{"formula": "rock-salt magnesia", "case": "hydrogen at an interstitial site paired with titanium replacing magnesium, defect charge 0, point group C3v", "xc": "r2SCAN", "H-Ti bond distance at the defect site [Å]": 1.616, "net integrated spin magnetization [μB]": 1}